Computed values

When rutile tin dioxide(0 0 1) in P4₂/mnm, #136 (8.0 Å film) is calculated with WC (remark: doubtful: it includes the strain energy of another functional's geometry), the γ_surf is 2.07 J m-2.
When TiMoN(1 1 0) in I4₁md, #109 (7.4 Å film) is calculated with GGA-PBEsol, the γ_surf is 2.99 J m-2.
When ordered Cd₀.₅Hg₀.₅Te(1 1 0) in Pmc2₁, #26 (8.0 Å film) is calculated with SevenNet-0 (machine-learned potential), the γ_surf is 0.10 J m-2.
When rutile vanadium dioxide(1 0 0) in P4₂/mnm, #136 (4.6 Å film) is calculated with GGA-PBE, the γ_surf is 0.59 J m-2.
We ran GGA-PBE on Rh₃Si₂(0001) in P3̄m1, #164 (15.1 Å film) (remark: doubtful: it includes the strain energy of another functional's geometry) and found that its γ_surf is 1.68 J m-2.
We ran EAM (force field) on CuAl2-type Ta₂Ni(1 0 1) (3.8 Å film) and found that its γ_surf is 2.30 J m-2.
When the (0001) surface of Mg3Au in P63/mmc (12.9 Å film) is calculated with GGA-PBE, the γ_surf is 0.87 J m-2.
When nickel trialuminide(0 1 0) in C2/m, #12 (8.3 Å film) is calculated with GGA-PBEsol, the γ_surf is 1.30 J m-2.
When the (110) surface of half-Heusler ScAuSn in F-43m (4.5 Å film) is calculated with PET-OMAD-S (machine-learned potential), the γ_surf is 1.31 J m-2.
We ran GGA-PBE on the (10-10) surface of NiMn in R-3m (4.9 Å film) (remark: doubtful: it includes the strain energy of another functional's geometry) and found that its γ_surf is 3.11 J m-2.
When Hf₃NbN₄(1 0 0) in C2/m, #12 (10.4 Å film) is calculated with r²SCAN (remark: doubtful: it includes the strain energy of another functional's geometry), the γ_surf is 2.82 J m-2.
When tetragonal lithium indium oxide(1 0 0) (10.8 Å film) is calculated with r²SCAN, the γ_surf is 0.90 J m-2.
When the (11-20) surface of Ba2N in R-3m (4.0 Å film) is calculated with GGA-PBEsol, the γ_surf is 0.47 J m-2.
We ran LDA on the (11-20) surface of C2Si in P3m1 (7.4 Å film) (remark: doubtful: it includes the strain energy of another functional's geometry) and found that its γ_surf is 2.60 J m-2.
When disilicon dinitride oxide(0 1 0) in Cmc2₁, #36 (8.2 Å film) is calculated with RPBE (remark: doubtful: it includes the strain energy of another functional's geometry), the γ_surf is 1.85 J m-2.
We ran GGA-PBEsol on the (11-20) surface of TiTaCN in R3m (6.1 Å film) and found that its γ_surf is 3.29 J m-2.
When AlInO₃(112̄0) in R3c, #161 (7.8 Å film) is calculated with PBE+D3(BJ) (remark: doubtful: it includes the strain energy of another functional's geometry), the γ_surf is 1.57 J m-2.
We ran GGA-PBEsol on tin(1 0 0) in Imma, #74 (14.4 Å film) (remark: doubtful: it includes the strain energy of another functional's geometry) and found that its γ_surf is 0.47 J m-2. Experimentally, Sn (phase not stated) has a mean surface energy of 0.685 J/m² (at high temperature, zero creep).
When Be₂BiI(112̄0) in P3m1, #156 (6.2 Å film) is calculated with PET-OMat-S (machine-learned potential) (remark: doubtful: the cells may differ in a second way, such as a distortion that only some of them made, so their differences needn't come from the stated change), the γ_surf is -0.11 J m-2.
We ran LDA on the (110) surface of NbTaMo2 in Fm-3m (4.5 Å film) (remark: doubtful: it includes the strain energy of another functional's geometry) and found that its γ_surf is 3.03 J m-2.
We ran r²SCAN on indium nitride(101̄0) (12.2 Å film) and found that its γ_surf is 1.44 J m-2.
When Ti₂CN(112̄0) in R3̄m, #166 (9.0 Å film) is calculated with GGA-PBEsol, the γ_surf is 3.53 J m-2.
We ran GGA-PBEsol on alpha-lithium gallate(112̄0) in R3̄m, #166 (7.3 Å film) and found that its γ_surf is 1.66 J m-2.
We ran MEAM (force field) on L12 Pd₃Fe(1 1 1) (4.4 Å film) and found that its γ_surf is 1.77 J m-2.